Simulation summary

Within ωB97X-D3(BJ), gaseous SiH3(NMe2) (name: (dimethylamino)silane) is found to have a max. bond angle H-Si-N of 115 °.